DFT results

When interstitial H in V in Im-3m (most stable site, H next to 4 V) is calculated with DFT (r2SCAN) (remark: run without spin, though r2SCAN would give the crystal moments), the ħω_min of the three H normal modes (frozen host) is 127 meV, the energy quantum of the second-highest of the three localised hydrogen vibrations with the host held fixed is 191 meV and the highest vibrational mode energy ħω of H (host atoms fixed) is 191 meV. When an interstitial H atom (H(i)) in ZrB2 in P6/mmm (ground-state configuration, H adjacent to 1 B) is calculated with DFT (r2SCAN), the ħω_min of the three H normal modes (frozen host) is 162 meV, the energy quantum of the second-highest of the three localised hydrogen vibrations with the host held fixed is 188 meV and the highest vibrational mode energy ħω of H (host atoms fixed) is 188 meV. We ran DFT (r2SCAN) on one H atom captured by the Si monovacancy in NiSi in Pnma (hydrogen with 3 Ni in its first coordination shell) and found that its ħω_min of the three H normal modes (frozen host) is 87 meV, its energy quantum of the second-highest of the three localised hydrogen vibrations with the host held fixed is 88 meV and its highest vibrational mode energy ħω of H (host atoms fixed) is 154 meV. We ran DFT (r2SCAN) on H diffusing interstitially in Pd in Fm-3m (at the highest-energy saddle point for 3D diffusion, H coordinated by 3 Pd) (remark: run without spin, though r2SCAN would give the crystal moments) and found that its lower vibrational energy ħω of H perpendicular to the migration path (host atoms fixed) is 164 meV and its higher vibrational energy ħω of H perpendicular to the migration path (host atoms fixed) is 164 meV. We ran DFT (r2SCAN) on one H atom captured by the Ti monovacancy in TiSi2 in Fddd (H coordinated by 2 Si and 1 Ti) and found that its ħω_min of the three H normal modes (frozen host) is 59 meV, its energy quantum of the second-highest of the three localised hydrogen vibrations with the host held fixed is 127 meV and its highest vibrational mode energy ħω of H (host atoms fixed) is 156 meV. We ran DFT (r2SCAN) on an interstitial H atom (H(i)) in AuAl2 in Fm-3m (other low-energy H site, coordination shell 1 Au + 2 Al, distance to nearest ideal Al position 1.56 Å) and found that its ħω_min of the three H normal modes (frozen host) is 19 meV, its energy quantum of the second-highest of the three localised hydrogen vibrations with the host held fixed is 155 meV and its highest vibrational mode energy ħω of H (host atoms fixed) is 172 meV. We ran DFT (r2SCAN) on H diffusing interstitially in CuAl2 in I4/mcm (at the top of the highest barrier on the 3D diffusion pathway, 4 Al and 1 Cu neighboring H) and found that its lower vibrational energy ħω of H perpendicular to the migration path (host atoms fixed) is 84 meV and its higher vibrational energy ħω of H perpendicular to the migration path (host atoms fixed) is 132 meV.